First-principles data

[HSE06] ScPd6Ga2 (space group #12), (0 1 0) surface plane, 9.0 Å thick: work function = 4.4 eV
[PBEsol] Tl2PdHgCl6 (space group #12), (1 0 0) surface plane, 10.3 Å thick: surface energy = 0.1 J/m²
[HSEsol] Ni6In2N (space group Fm-3m), neutral N vacancy, 36-atom cell (remark: doubtful: the average over energy may be far from the value at the Fermi level itself, and can even change the other way): density of states within about 0.4 eV of the Fermi level = 0.368 states/eV per atom
[MACE-MPA-0 (machine-learned potential)] K3CrH6 (space group #225): lowest optical phonon at the zone centre (negative if imaginary) = -126.9 cm⁻¹